| crystal | symmetry | case | functional | remark | result | expt. |
|---|---|---|---|---|---|---|
| Ag2CdSnTe4 | I-42m, No. 121 | -1% [001] uniaxial strain | r2SCAN | - | strong-absorption onset (α = 10 μm⁻¹) 1.155 eV; optical reflectance for 589 nm light 25.28 %; refractive index at 589 nm 2.827; absorption index k at 589 nm 0.699; refractive index at 193 nm 1.507; absorption index k at 193 nm 2.102 | - |
| C8H7BrO2 | P-1, No. 2 | - | rVV10 | doubtful: the cell isn't fully relaxed | calculated electronic band gap 2.24 eV | - |
| Hf3TaAl2C2 | P-3m1, No. 164 | - | r2SCAN | - | mean atomic volume 15.9 Å³/atom | - |
| CoPt3Al12 | P4/mmm, No. 123 | - | EAM (force field) | - | Hill-averaged shear modulus GH 48.51 GPa; Hill Young's modulus EH 129.9 GPa; elastic stiffness constant C11 182.9 GPa; elastic stiffness constant C12 112.0 GPa; elastic stiffness constant C13 110.4 GPa; elastic stiffness constant C33 178.1 GPa | - |
| Gd3S2F4 | I4/mmm, No. 139 | uniaxial ε_[001] = +3%, ε⊥ = 0 | PBEsol | - | avg. NN distance rNN 2.534 angstrom; minimum first-shell coordination distance d_min of Gd 2.348 angstrom; maximum distance from Gd to its first-shell neighbors 2.828 angstrom | - |
| VRuFeIn | F-43m, No. 216 | - | RPA@r2SCAN | - | enthalpy of formation -0.06 eV atom⁻¹ | - |
| C32H34N2O2Se2 | P-1, No. 2 | - | MS0 | doubtful: it includes the strain energy of another functional's geometry | enthalpy of formation -0.16 eV atom⁻¹ | - |
| Al6Ge5 | R-3c, No. 167 | - | PBEsol | - | θD from elastic constants 396.6 K | - |
| In4Ga3P6Sb | R3m, No. 160 | - | PBEsol | - | enthalpy of formation -0.21 eV atom⁻¹ | - |
| Ca5MgTe5S | Cm | -1.5% biaxial strain in the (100) plane | r2SCAN | - | calculated min. direct gap 2.555 eV | - |
| Mg5BeS3Se3 | P3m1, No. 156 | - | PET-MAD-S 1.6 (machine-learned potential) | - | mean atomic volume 23.0 Å³/atom | - |
| LaGaB2O6 | R-3, No. 148 | - | AM05 | - | CBM effective mass 1.68 mₑ | - |
| CdSe | Fm-3m | - | HSE06+D3(BJ) | - | enthalpy of formation -0.64 eV atom⁻¹ | CdSe (P63mc): formation enthalpy = -144.8 kJ/mol |
| BeCaO2 | I-42d, No. 122 | - | HSE06 | - | calculated min. direct gap 6.698 eV; median energy of optical transitions 11.98 eV | - |
| MgHf2C | R3m, No. 160 | - | HSE06 | - | K0 104 GPa | - |
| La2FeCuGe2 | P-6m2, No. 187 | - | PBEsol | - | mean atomic volume 21.0 Å³/atom | - |
| YCoMn | Pmma, No. 51 | - | HSE06 | without LO-TO splitting | maximum zone-center phonon frequency (no LO-TO splitting) 412 cm⁻¹ | - |
| ordered Hf1.5Ti0.5N | Amm2, No. 38 | - | PBEsol | - | density of states within about 0.2 eV of the Fermi energy 0.440 states/eV per atom | - |
| Ta2Mn3Al | P4/mmm, No. 123 | ε_biax = -3.6% in the (110) plane, all other strains zero | LDA+SOC | - | magnetic moment 0.18 μB/atom | - |
| ordered GaTe0.5S0.5 | P-3m1, No. 164 | +0.8% [1-100] uniaxial strain | r2SCAN+D3(BJ) | - | strain energy per atom 0.406 meV atom⁻¹; σ_uniaxial (tensile > 0) 0.722 GPa | - |
| SOBr2 | P21/m | - | RS-DDH | - | calculated electronic band gap 4.12 eV | - |
| ZrCo5 | Cmmm, No. 65 | - | WC | - | calculated electronic band gap 0.00 eV | - |
| VPt2Al4 | R-3m, No. 166 | +1% [1-100] uniaxial strain | PBEsol | not the ground state | magnetic moment 0.00 μB/atom | - |
| Al3Cu7 | Cm, No. 8 | constrained to the Ni3Cu7 lattice | r2SCAN | - | density of states within about 0.2 eV of the Fermi energy 0.278 states/eV per atom | - |
| ordered Ni3Te0.5Se3.5 | Cm, No. 8 | - | rVV10 | - | enthalpy of formation -0.19 eV atom⁻¹ | - |
| Ru4ZnGa5 | P4/mmm | - | PET-MAD-S 1.6 (machine-learned potential) | without LO-TO splitting | maximum zone-center phonon frequency (no LO-TO splitting) 244 cm⁻¹ | - |
| Mn5Ge | P-62m, No. 189 | - | PBEsol | - | enthalpy of formation -0.07 eV atom⁻¹ | - |
| IrCu4Al5 | P4/mmm, No. 123 | - | r2SCAN | - | enthalpy of formation -0.36 eV atom⁻¹ | - |
| Mg2AuAlTe4 | I-42m, No. 121 | constrained to the Mg2AgAlTe4 lattice | PBEsol | - | K0 44 GPa | - |
| ScMnSi | Pnma, No. 62 | constrained to the ScMnGe lattice | r2SCAN | - | density of states within about 0.4 eV of the Fermi energy 0.666 states/eV per atom; largest local magnetic moment (spin contribution) 3.279 μB | - |
| V4Co5Sb5 | I-4, No. 82 | +2% (100) biaxial strain | HSE06 | doubtful: the step to a band edge, which was taken from another method's bands, may not hold here | calculated electronic band gap 1.31 eV | - |
| KNaTa2O6 | Amm2, No. 38 | P = 10 GPa | PBEsol | without LO-TO splitting | maximum zone-center phonon frequency (no LO-TO splitting) 945 cm⁻¹ | - |